Simulation summary

At the HISS level, interstitial O near the interface of Al2O3 on Al0.25Ga0.75N(0001) (0.9 Å into the amorphous Al2O3 from interface 1, the Ga face, (0001), of Al0.25Ga0.75N against Al2O3, bonded to 3 Al at charge +1, bonded to 3 Al at charge -2) (remark: one site in one model; a metastable level in HSE06; the defect moves or rebonds away from this site; the same calculation in HSE06 missed its lab check) shows a (0/-1) charge transition level above the VBM of Al0.25Ga0.75N of 2.71 eV.

At the r2SCAN level, a nitrogen dangling bond with two Si neighbours and one Al neighbour plus an added F atom, near the interface of Si3N4 grown on the polar faces of Al0.25Ga0.75N (a-Si3N4, 1.1 Å from interface 1 on metal-polar Al0.25Ga0.75N(0001)) (remark: one site in one model; a lower structure may be missing; the passivant doesn't stay bonded at the defect; the defect moves or rebonds away from this site; the same calculation in HSE06 missed its lab check) shows a (-1/-2) charge transition level above the VBM of Al0.25Ga0.75N of 1.42 eV.

At the HISS level, an O vacancy close to the SiO2/Al0.25Ga0.75N interface for the two polar orientations of Al0.25Ga0.75N (interface 2, Al0.25Ga0.75N (000-1) (N face)/amorphous SiO2, d = 4.1 Å into the SiO2, site bonded to 2 Si atoms) (remark: one site in one model; a metastable level in HSE06; the same calculation in HSE06 missed its lab check) shows a (+2/+1) charge transition level above the VBM of Al0.25Ga0.75N of 1.69 eV and a (+1/0) charge transition level above the VBM of Al0.25Ga0.75N of 1.47 eV.